Compound  System  Method  Remark  Result
CH2NH* → CHNH* + H*, Al/Cu-terminated θ-CuAl2(101)  -  harmonic transition-state theory on optB88-vdW//rev-vdW-DF2  the same calculation in rev-vdW-DF2 missed its lab check on barriers  decadic logarithm of the forward rate coefficient in s⁻¹ at 200 °C 2.2; decadic logarithm of the forward rate coefficient in s⁻¹ at 300 °C 4.2; decadic logarithm of the forward rate coefficient in s⁻¹ at 400 °C 5.7; log10 of the reverse rate constant in s⁻¹ at 300 °C, per site at unit coverages 6.8; common logarithm of the reaction probability per molecule striking the surface from the gas at 300 °C -0.1
SiH3Cl* → SiH2Cl* + H* on F-precovered, Si-terminated Mo3Si(110) (17.7 F/nm²)  periodic surface cell of 1.35 square nanometres  harmonic transition-state theory on RPBE//rev-vdW-DF2  the surface itself rearranges; the layer rearranges into a higher form than its reference, and a lower one may exist; the reactant is unbound in this method, so this means little  decadic logarithm of the forward rate coefficient in s⁻¹ at 200 °C -27.3; decadic logarithm of the forward rate coefficient in s⁻¹ at 300 °C -20.6; decadic logarithm of the forward rate coefficient in s⁻¹ at 400 °C -15.9
H abstraction from adsorbed AlH3(N(CH3)3) to give adsorbed AlH2(N(CH3)3) and adsorbed H on Ru(0001) with 11.8 F nm⁻² preadsorbed  periodic surface cell of 1.02 square nanometres  harmonic transition-state theory on optB88-vdW//rev-vdW-DF2  the same calculation in rev-vdW-DF2 missed its lab check on clean surfaces' barriers; an adsorbed state may be short-lived; it may split as it lands; the saddle has no imaginary mode on a rigid slab; the saddle is mainly another motion than the bond's breaking; may be too fast, as any rise to the separated fragments isn't counted  decadic logarithm of the forward rate coefficient in s⁻¹ at 200 °C 12.2; decadic logarithm of the forward rate coefficient in s⁻¹ at 300 °C 12.2; decadic logarithm of the forward rate coefficient in s⁻¹ at 400 °C 12.2
reaction Rh(acac)(cod)* + H* → Rh(cod)* + Hacac* on Rh(211)  Hacac: acetylacetone (enol), acac: acetylacetonate, cod: 1,5-cyclooctadiene  harmonic transition-state theory on RPBE//rev-vdW-DF2  a lower path, on which other bonds change too, may exist; the barrier may be far too high, as the path may not begin at the reactant's lowest pose; only an estimate, as no saddle converged  200 °C forward rate constant per site at unit coverages, log10(k/s⁻¹) 6.4; 300 °C forward rate constant per site at unit coverages, log10(k/s⁻¹) 7.8; 400 °C forward rate constant per site at unit coverages, log10(k/s⁻¹) 8.7; log10 of the reverse rate constant in s⁻¹ at 300 °C, per site at unit coverages -0.8
elementary step MoO2Cl2* → MoOCl2* + O* on CO-covered Mo(110) with 7.1 preadsorbed CO per nm²  periodic surface cell of 1.12 square nanometres  harmonic transition-state theory on optB88-vdW//rev-vdW-DF2  the same calculation in rev-vdW-DF2 missed its lab check on clean surfaces' barriers; it may split as it lands; may be too fast, as any rise to the separated fragments isn't counted  decadic logarithm of the forward rate coefficient in s⁻¹ at 200 °C 9.5; decadic logarithm of the forward rate coefficient in s⁻¹ at 300 °C 10.1; decadic logarithm of the forward rate coefficient in s⁻¹ at 400 °C 10.6
dissociation of adsorbed CHNH2 into adsorbed NH2 and CH on the Si-terminated Mo5Si3(110) surface  -  harmonic transition-state theory on optB88-vdW//rev-vdW-DF2  the same calculation in rev-vdW-DF2 missed its lab check on barriers  decadic logarithm of the forward rate coefficient in s⁻¹ at 200 °C 7.0; decadic logarithm of the forward rate coefficient in s⁻¹ at 300 °C 8.2; decadic logarithm of the forward rate coefficient in s⁻¹ at 400 °C 9.1; log10 of the reverse rate constant in s⁻¹ at 300 °C, per site at unit coverages -2.4
reaction Ti(CH3CH(CH3)O)2* → Ti(CH3CH(CH2)O)(CH3CH(CH3)O)* + H* on Si/Ti-terminated Ti5Si3(0001)  -  harmonic transition-state theory on RPBE//rev-vdW-DF2  the program warned about an electronic state  decadic logarithm of the forward rate coefficient in s⁻¹ at 200 °C 4.7; decadic logarithm of the forward rate coefficient in s⁻¹ at 300 °C 6.0; decadic logarithm of the forward rate coefficient in s⁻¹ at 400 °C 6.9; log10 of the reverse rate constant in s⁻¹ at 300 °C, per site at unit coverages -2.9
the reaction CNH* → NH* + C* on Al/Cu-terminated η2-CuAl(001) (axes b < c < a)  -  harmonic transition-state theory on rev-vdW-DF2  this method missed its lab check on barriers; the surface itself rearranges  decadic logarithm of the forward rate coefficient in s⁻¹ at 200 °C 1.0; decadic logarithm of the forward rate coefficient in s⁻¹ at 300 °C 3.1; decadic logarithm of the forward rate coefficient in s⁻¹ at 400 °C 4.6; log10 of the reverse rate constant in s⁻¹ at 300 °C, per site at unit coverages 0.5
Al(CH3)2Cl(ads) → Al(CH3)2(ads) + Cl(ads) on Al-terminated RuAl(100), PF3-precovered at 1.9 nm⁻²  periodic surface cell of 1.07 square nanometres  harmonic transition-state theory on r²SCAN+rVV10//rev-vdW-DF2  the same calculation in rev-vdW-DF2 missed its lab check on clean surfaces' barriers; an adsorbed state may be short-lived; may be too fast, as any rise to the separated fragments isn't counted  decadic logarithm of the forward rate coefficient in s⁻¹ at 200 °C 7.6; decadic logarithm of the forward rate coefficient in s⁻¹ at 300 °C 8.5; decadic logarithm of the forward rate coefficient in s⁻¹ at 400 °C 9.2
reaction SiF* → F* + Si* on Si-terminated NbSi2(10-12) precovered with 13.7 Si per nm²  periodic surface cell of 1.53 square nanometres  harmonic transition-state theory on r²SCAN+rVV10//rev-vdW-DF2  the same calculation in rev-vdW-DF2 missed its lab check on clean surfaces' barriers; the surface itself rearranges; the layer has a lower arrangement that the search missed  decadic logarithm of the forward rate coefficient in s⁻¹ at 200 °C 6.1; decadic logarithm of the forward rate coefficient in s⁻¹ at 300 °C 7.3; decadic logarithm of the forward rate coefficient in s⁻¹ at 400 °C 8.1; log10 of the reverse rate constant in s⁻¹ at 300 °C, per site at unit coverages 4.0
the reaction Ni(acac)2* → Ni(CH3C(O)CHC(CH2)O)(acac)* + H* on Ni/Si-terminated NiSi(111) precovered with 3.9 CH3 per nm²  1.54 nm² cell, acac: acetylacetonate  harmonic transition-state theory on rev-vdW-DF2  this method missed its lab check on clean surfaces' barriers; may be too fast, as any rise to the separated fragments isn't counted  decadic logarithm of the forward rate coefficient in s⁻¹ at 200 °C 2.2; decadic logarithm of the forward rate coefficient in s⁻¹ at 300 °C 4.0; decadic logarithm of the forward rate coefficient in s⁻¹ at 400 °C 5.3
decomposition of adsorbed Ni(CH3CH(CH2)NCHCHNCH(CH3)CH3) to an adsorbed Ni atom and adsorbed CH3CH(CH2)NCHCHNCH(CH3)CH3 on the Al-terminated (100) surface of NiAl  -  harmonic transition-state theory on r²SCAN+rVV10//rev-vdW-DF2  the same calculation in rev-vdW-DF2 missed its lab check on barriers  decadic logarithm of the forward rate coefficient in s⁻¹ at 200 °C 0.7; decadic logarithm of the forward rate coefficient in s⁻¹ at 300 °C 2.8; decadic logarithm of the forward rate coefficient in s⁻¹ at 400 °C 4.3; log10 of the reverse rate constant in s⁻¹ at 300 °C, per site at unit coverages 1.9
the reaction SiCl3* → SiCl2* + Cl* on Ru/Si-terminated CsCl-type RuSi(110) precovered with 14.4 Si per nm²  0.97 nm² cell  harmonic transition-state theory on r²SCAN+rVV10//rev-vdW-DF2  the same calculation in rev-vdW-DF2 missed its lab check on clean surfaces' barriers  decadic logarithm of the forward rate coefficient in s⁻¹ at 200 °C 5.5; decadic logarithm of the forward rate coefficient in s⁻¹ at 300 °C 6.7; decadic logarithm of the forward rate coefficient in s⁻¹ at 400 °C 7.6
Ti(C6H6)2(ads) → Ti(C6H6)(ads) + C6H6(ads) on Si-terminated TiSi2(111) (C54 phase) precovered with 13.2×10¹⁴ H atoms/cm²  periodic surface cell of 1.82 square nanometres  harmonic transition-state theory on optB88-vdW//rev-vdW-DF2  the same calculation in rev-vdW-DF2 missed its lab check on clean surfaces' barriers; the surface itself rearranges; the layer rearranges into a lower form than its reference; the layer has a lower arrangement that the search missed; counts from the reactant's rearranged layer; the search may have missed a lower arrangement of the layer; may include a further rebuilding of the surface; DFT didn't follow the whole path; the saddle is mainly another motion than the bond's breaking; may be too fast, as any rise to the separated fragments isn't counted  decadic logarithm of the forward rate coefficient in s⁻¹ at 200 °C 4.6; decadic logarithm of the forward rate coefficient in s⁻¹ at 300 °C 5.8; decadic logarithm of the forward rate coefficient in s⁻¹ at 400 °C 6.7
splitting of chemisorbed AlH2I into adsorbed AlH2 and an iodine adatom on Al-terminated Ni2Al3(10-11)  -  harmonic transition-state theory on optB88-vdW//rev-vdW-DF2  the same calculation in rev-vdW-DF2 missed its lab check on barriers  decadic logarithm of the forward rate coefficient in s⁻¹ at 200 °C 10.1; decadic logarithm of the forward rate coefficient in s⁻¹ at 300 °C 10.5; decadic logarithm of the forward rate coefficient in s⁻¹ at 400 °C 10.9; log10 of the reverse rate constant in s⁻¹ at 300 °C, per site at unit coverages 9.4; common logarithm of the reaction probability per molecule striking the surface from the gas at 300 °C 0.0
elementary step Mo(NH2)(PF3)2* → Mo(PF3)2* + NH2* on the Mo/N termination of β-Mo2N(001)  -  harmonic transition-state theory on r²SCAN+rVV10//rev-vdW-DF2  the same calculation in rev-vdW-DF2 missed its lab check on barriers  decadic logarithm of the forward rate coefficient in s⁻¹ at 200 °C 4.2; decadic logarithm of the forward rate coefficient in s⁻¹ at 300 °C 5.9; decadic logarithm of the forward rate coefficient in s⁻¹ at 400 °C 7.1; log10 of the reverse rate constant in s⁻¹ at 300 °C, per site at unit coverages 7.6
reaction Co(acac)3* → Co(acac)2* + acac* on Co/Si-terminated CoSi(100) precovered with 5.1 Cl per nm²  1.56 nm² cell, acac: acetylacetonate  harmonic transition-state theory on r²SCAN+rVV10//rev-vdW-DF2  the same calculation in rev-vdW-DF2 missed its lab check on clean surfaces' barriers; the energy of spin polarization is rev-vdW-DF2's; only an estimate, as no saddle converged; the slab's lower magnetic state isn't used; may be too fast, as any rise to the separated fragments isn't counted  decadic logarithm of the forward rate coefficient in s⁻¹ at 200 °C -5.5; decadic logarithm of the forward rate coefficient in s⁻¹ at 300 °C -2.8; decadic logarithm of the forward rate coefficient in s⁻¹ at 400 °C -0.9; log10 γ (reaction probability per gas-phase collision with the surface, no blocking by the layer, 300 °C) -15.8
reaction Ir(EtCp)* + O* → Ir* + cyclo[C(CH2CH3)(O)CHCHCHCH]* on Ir(100)  -  harmonic transition-state theory on RPBE//rev-vdW-DF2  only an estimate, as no saddle converged  200 °C forward rate constant per site at unit coverages, log10(k/s⁻¹) -20.7; 300 °C forward rate constant per site at unit coverages, log10(k/s⁻¹) -15.0; 400 °C forward rate constant per site at unit coverages, log10(k/s⁻¹) -10.9; log10 of the reverse rate constant in s⁻¹ at 300 °C, per site at unit coverages -2.6
CH3C(CH)NCCHN* → CH2C(CH)NCCHN* + H* on Co/Si-terminated CoSi2(110)  -  harmonic transition-state theory on rev-vdW-DF2  this method missed its lab check on barriers  decadic logarithm of the forward rate coefficient in s⁻¹ at 200 °C 3.9; decadic logarithm of the forward rate coefficient in s⁻¹ at 300 °C 5.3; decadic logarithm of the forward rate coefficient in s⁻¹ at 400 °C 6.3; log10 of the reverse rate constant in s⁻¹ at 300 °C, per site at unit coverages 9.6
dissociation of adsorbed SiBrI into adsorbed SiBr and adsorbed I on the Si-terminated (021) surface of ZrSi2 (c < a < b setting)  -  harmonic transition-state theory on optB88-vdW//rev-vdW-DF2  the same calculation in rev-vdW-DF2 missed its lab check on barriers  decadic logarithm of the forward rate coefficient in s⁻¹ at 200 °C 11.0; decadic logarithm of the forward rate coefficient in s⁻¹ at 300 °C 11.2; decadic logarithm of the forward rate coefficient in s⁻¹ at 400 °C 11.4; log10 of the reverse rate constant in s⁻¹ at 300 °C, per site at unit coverages 2.9
the reaction SiHF2* → SiF2* + H* on Pt(111)  -  harmonic transition-state theory on optB88-vdW//rev-vdW-DF2  the same calculation in rev-vdW-DF2 missed its lab check on barriers; the saddle is mainly another motion than the bond's breaking  decadic logarithm of the forward rate coefficient in s⁻¹ at 200 °C 11.5; decadic logarithm of the forward rate coefficient in s⁻¹ at 300 °C 11.6; decadic logarithm of the forward rate coefficient in s⁻¹ at 400 °C 11.7; log10 of the reverse rate constant in s⁻¹ at 300 °C, per site at unit coverages 3.6
CH3C(C)CH2* dissociation to CH2C(C)CH2* + H* on the (110) face of Al-terminated D0₂₃ (ZrAl3-type) ZrAl3  -  harmonic transition-state theory on optB88-vdW//rev-vdW-DF2  the same calculation in rev-vdW-DF2 missed its lab check on barriers  decadic logarithm of the forward rate coefficient in s⁻¹ at 200 °C 2.0; decadic logarithm of the forward rate coefficient in s⁻¹ at 300 °C 3.9; decadic logarithm of the forward rate coefficient in s⁻¹ at 400 °C 5.3; log10 of the reverse rate constant in s⁻¹ at 300 °C, per site at unit coverages 3.1
reaction HfCp2(NH)Cl* → HfCp2NCl* + H* on Hf/N-terminated HfN(100)  -  harmonic transition-state theory on r²SCAN+rVV10//rev-vdW-DF2  the same calculation in rev-vdW-DF2 missed its lab check on barriers; the barrier may be too low, as DFT didn't follow the whole path; the barrier may be far too high, as the path may not begin at the reactant's lowest pose  decadic logarithm of the forward rate coefficient in s⁻¹ at 200 °C -4.3; decadic logarithm of the forward rate coefficient in s⁻¹ at 300 °C -1.3; decadic logarithm of the forward rate coefficient in s⁻¹ at 400 °C 0.9; log10 of the reverse rate constant in s⁻¹ at 300 °C, per site at unit coverages -1.6
reaction of adsorbed MoO2Cl2 with adsorbed SiI3 to adsorbed MoO2Cl and adsorbed SiClI3 on Si-terminated hexagonal MoSi2(10-11)  -  harmonic transition-state theory on rev-vdW-DF2  this method missed its lab check on barriers; the surface itself rearranges; an adsorbate has partly split; a lower path, on which other bonds change too, may exist  200 °C forward rate constant per site at unit coverages, log10(k/s⁻¹) -11.4; 300 °C forward rate constant per site at unit coverages, log10(k/s⁻¹) -7.1; 400 °C forward rate constant per site at unit coverages, log10(k/s⁻¹) -4.1